[RPBE//rev-vdW-DF2] reaction RuO2* → RuO* + O* on Al-terminated RuAl(100) precovered with 20.5 O per nm², surface cell area 1.07 nm² (remark: the surface itself rearranges; the layer rearranges into a higher form than its reference, and a lower one may exist; an adsorbed state may be short-lived; the layer has a lower arrangement that the search missed; may include a further rebuilding of the surface; no saddle, and the path may rise further): barrier along the proposed path, relative to the adsorbed reactant = 2.12 eV, energy of the highest point on the proposed reaction path with respect to the isolated adsorbed products = 5.73 eV
[HSE06 on r2SCAN geometries] In-Ga-Zn oxide (amorphous, 2:1:2 metal atomic ratio), Zn atom (bonded to 5 O at 1.95 to 2.31 Å), sample 2, generated by quenching, no defect introduced (remark: such values missed their lab check; a learned potential made the glass): ⁶⁷Zn NMR quadrupolar coupling parameter C_Q = -20.6 MHz